Calculated properties

GGA-PBEsol run on Be2CdZnO4 [P3m1, trigonal] finished: bulk elastic modulus = 146 GPa
GGA-PBEsol run on Hg3Se2Te [Imm2] finished: bulk elastic modulus = 48 GPa
PET-OMat-S (machine-learned potential) run on Al2Co [P4/mmm] finished: bulk elastic modulus = 120 GPa
GGA-PBEsol run on Mg2Sn2P3Sb [C2] finished: bulk elastic modulus = 53 GPa
LDA run on Ag2ScGe [P4/mmm] finished: bulk elastic modulus = 109 GPa
HSEsol+SOC run on Zr3TiO [Pm-3m, cubic] finished: bulk elastic modulus = 150 GPa
GGA-PBEsol run on NiRh5 [P-6m2] finished: bulk elastic modulus = 276 GPa
SevenNet-l3i5+D3(BJ) (machine-learned potential) run on LaAlCO [R-3m, rhombohedral] finished: bulk elastic modulus = 130 GPa
PET-OMat-S (machine-learned potential) run on VTiCN [P2/m, monoclinic] finished: bulk elastic modulus = 279 GPa
PET-OMat-S (machine-learned potential) run on NbCoPb [F-43m, cubic] finished: bulk elastic modulus = 130 GPa
GGA-PBEsol run on RbHI2 [I4/mcm, tetragonal] finished: bulk elastic modulus = 10 GPa
LDA run on Rb2SiH6 [Fm-3m] finished: bulk elastic modulus = 24 GPa
GGA-PBEsol run on SnHfSi2O7 [C2] finished: bulk elastic modulus = 123 GPa
GGA-PBEsol run on Sr2La2O2Te3 [C2/m, monoclinic] finished: bulk elastic modulus = 40 GPa
MACE-MPA-0+D3(BJ) (machine-learned potential) run on ScInAl2N4 [P2/m] finished: bulk elastic modulus = 225 GPa
PET-OMat-S (machine-learned potential) run on MgTiRu2 [P4/mmm] finished: bulk elastic modulus = 144 GPa
PET-MAD-S 1.6 (machine-learned potential) run on ScPdSn [P63mc, hexagonal] finished: bulk elastic modulus = 87 GPa
GFN1-xTB (tight binding) run on Al3Ga2PAs4 [Imm2, orthorhombic] finished: bulk elastic modulus = 64 GPa
GGA-PBEsol run on RhPt2Zn4 [I4/mmm, tetragonal] finished: bulk elastic modulus = 164 GPa
PET-MAD-S 1.6 (machine-learned potential) run on TiRh2Al3 [Pm, monoclinic] finished: bulk elastic modulus = 141 GPa
PET-MAD-S 1.6 (machine-learned potential) run on BeZnS2 [Pmc21, orthorhombic] finished: bulk elastic modulus = 84 GPa
PET-OMAD-S (machine-learned potential) run on Rb3NaI8 [Cm, monoclinic] finished: bulk elastic modulus = 9 GPa
GGA-PBEsol run on Mg3Sc2Os [P4/mmm, tetragonal] finished: bulk elastic modulus = 59 GPa
GGA-PBEsol run on RuZn3 [Pmmm, orthorhombic] finished: bulk elastic modulus = 145 GPa